DFT results

crystal  space group  theory  remark  highest Γ-point phonon frequency [cm^-1]
lithium uranate  Pnma  r2SCAN  without LO-TO splitting  780
Ba2TiSi2O8  P4bm  r2SCAN  without LO-TO splitting  1037